According to PBEsol on HSE06 geometries, C on N's site next to Ge on Al's site in wurtzite AlN (P63mc) (charge -1, spin 1/2, about Cs symmetry) (remark: this charge is never the stable one) has a summed spin population Σρ(Al) of 0.23 electrons, a summed spin population Σρ(C) of 0.01 electrons, a summed spin population Σρ(Ge) of 0.24 electrons and a summed spin population Σρ(N) of 0.53 electrons.

At the DD-PBE0 on HSE06 geometries level, a pair made of gallium on the aluminum site and an aluminum vacancy (GaAl–VAl) in sapphire (Al2O3) (charge state -2, total spin 1/2, approximate point group C1) shows a summed spin population Σρ(Al) of -0.02 electrons, a summed spin population Σρ(Ga) of 0.00 electrons and a summed spin population Σρ(O) of 1.02 electrons.